First-principles data

Experiment gives RbReO4 (I41/a) a formation enthalpy of -256.9 kcal/mol (298 K). According to r²SCAN+rVV10, RbReO4 in I41/a has a formation energy per atom of -2.06 eV atom⁻¹.
At the G0W0@r²SCAN level, CsPH2 in Amm2 shows a calculated minimum direct gap minus fundamental gap from G0W0, excluding exciton binding of 0.30 eV.
According to r2SCAN meta-GGA, LiMnS2 in No. 12 has a max. atomic moment of 3.60 μ_B, a magnetisation μ0M of 0.00 T and an unsigned degree of spin polarisation at EF of 0.0 %.
At the spin-polarised G0W0@r²SCAN (with PBE+U's spin-orbit coupling added) level, Cs2KFeF6 in No. 225 shows a CBM spin splitting (G0W0+SOC, r²SCAN starting point) of 2.19 eV, a G0W0 quasiparticle band gap including spin-orbit coupling (r2SCAN starting point) of 6.59 eV and a position of the lowest empty d state relative to the CBM from r²SCAN-based G₀W₀ with spin-orbit coupling of 0.00 eV.
According to r2SCAN meta-GGA, Mn2Pt in No. 62 has a max. atomic moment of 3.94 μ_B, a magnetisation μ0M of 0.00 T, an unsigned degree of spin polarisation at EF of 0.0 % and a magnetic energy difference ΔE = E_other − EFM (lowest-energy other order) of -208 meV per magnetic atom.
At the r²SCAN+U level, dicalcium ferrite in No. 46 shows a net magnetization of 0.00 μB per atom.
According to r2SCAN meta-GGA, La2NiFeO6 in No. 14 has a net magnetization of 0.00 μB per atom.
At the r2SCAN meta-GGA level, Ni5Ga3 in No. 65 shows a shear modulus μ of 74.9 GPa and a tensile modulus of 198 GPa.
According to r²SCAN+D3, TaHS2 in Cm has a net magnetization of 0.00 μB per atom.
According to r²SCANh, Ag2F5 in No. 12 has a calculated E_gap of 1.42 eV.
According to r2SCAN meta-GGA, ZnMnTe2 in No. 115 has a formation energy per atom of -0.57 eV atom⁻¹.
According to optB86b-vdW, TeSe5 in No. 5 has a formation energy per atom of -0.01 eV atom⁻¹.
At the DFT (PBE) level, Ta3Te in Pm-3n shows a mean atomic volume of 18.6 Å3/atom.
At the r²SCAN+U level, K3FeO4 in Pnma shows a formation energy per atom of -1.52 eV atom⁻¹.
At the DFT (PBE) level, Ni2Si7P7 in No. 5 shows a calculated E_gap of 0.00 eV.
According to r2SCAN meta-GGA, Ce2GdTh5 in No. 107 has a crystallographic density Dx of 10.48 g/cm^3, a decomposition energy (negative if stable) of 46 meV/atom, an atomization energy per atom of 5.16 eV atom⁻¹ and a N(EF) of 1.51 per eV per atom.
According to HSE06 hybrid DFT, cubic CsHgCl3 in Pm-3m has a calculated E_gap of 0.50 eV.
At the r2SCAN meta-GGA level, Rb3CuC4 in No. 139 shows a net magnetization of 0.00 μB per atom.
In the lab, BiCuS2 (emplectite, Pnma) shows a density of 6.38 g/cm³ (298 K, specific gravity). According to r2SCAN meta-GGA, BiCuS2 in Cmc21 has a crystallographic density Dx of 6.26 g/cm^3, a decomposition energy (negative if stable) of 17 meV/atom and an atomization energy per atom of 3.36 eV atom⁻¹.
At the r2SCAN meta-GGA level, ScIrAl in P-62m shows a crystallographic density Dx of 8.56 g/cm^3, a decomposition energy (negative if stable) of 58 meV/atom, an atomization energy per atom of 5.92 eV atom⁻¹ and a N(EF) of 0.65 per eV per atom.
According to r2SCAN meta-GGA, MgMn3C4 in P-43m has a crystallographic density Dx of 4.27 g/cm^3, a decomposition energy (negative if stable) of 559 meV/atom, an atomization energy per atom of 4.72 eV atom⁻¹ and a N(EF) of 0.33 per eV per atom.
According to r²SCAN+U, Cr(SeO4)F in P4/n has a mean atomic volume of 11.4 Å3/atom.
At the DFT (PBE) level, strontium diazenide in No. 205 shows a mean atomic volume of 17.4 Å3/atom.
According to r2SCAN meta-GGA, CaBeAs2 in No. 44 has a calculated E_gap of 0.14 eV.
At the r2SCAN meta-GGA level, Sr2CaTeO6 in No. 87 shows a crystallographic density Dx of 5.24 g/cm^3 and an atomization energy per atom of 5.10 eV atom⁻¹.
At the PBE0 level, AcNbO4 in No. 36 shows a calculated minimum direct band gap of 5.24 eV and a crystallographic density Dx of 7.52 g/cm^3.
According to PBE0, BaHfWO6 in No. 149 has a mean atomic volume of 15.8 Å3/atom.
At the HSE06 hybrid DFT level, rubidium tetrachloromanganate(II) in No. 139 shows a calculated E_gap of 5.32 eV.
At the DFT (PBE) level, CuAlF6 in No. 155 shows a formation energy per atom of -2.39 eV atom⁻¹.
At the r2SCAN meta-GGA level, Ba2H4P2O6(HPO4) in No. 1 shows a formation energy per atom of -2.12 eV atom⁻¹.
At the HSE06 hybrid DFT level, KCaCl3 in R3c shows a calculated minimum direct band gap of 6.78 eV.
According to r2SCAN meta-GGA, MgNiF6 in No. 148 has a calculated E_gap of 2.13 eV.